| crystal | symmetry | functional | elastic shear modulus [GPa] | tensile modulus [GPa] |
|---|---|---|---|---|
| BiSc4Te3 | P-3m1 | r2SCAN+rVV10 | 39 | 98 |
| Li3Au3Sn2 | P-4m2 | DFT (r2SCAN) | 17 | 48 |
| LiCo3Ga4 | Pmmm | DFT (r2SCAN) | 67 | 172 |
| Sc4SbTe4 | C2/m | r2SCAN+rVV10 | 35 | 86 |
| YTe2 | P4/nmm | r2SCAN+rVV10 | 28 | 73 |
| Hf5Si3 | P63/mcm | DFT (r2SCAN) | 96 | 236 |
| MnAl2Si | P6_3/mmc | DFT (r2SCAN) | 86 | 211 |
| Zr2Zn2Al | I4/mmm | DFT (r2SCAN) | 54 | 138 |